Simulation summary

When MgBe<sub>2</sub>Te<sub>3</sub> in Cc is calculated with r2SCAN+rVV10, the magnetic moment is 0.00 μB per atom.
We ran derived from r2SCAN and from the RPA on formation and cohesion (on r2SCAN's orbitals) on Ni3Si in P63/mmc and found that its heat of formation per volume by the RPA is 5.02 kJ/cm³.
When Hg<sub>2</sub>GeSe<sub>4</sub> in I-4 is calculated with r2SCAN+rVV10, the magnetic moment is 0.00 μB per atom.
We ran r²SCAN on KCu<sub>4</sub>Sb<sub>2</sub> in R-3m and found that its formation energy is -0.17 eV per atom.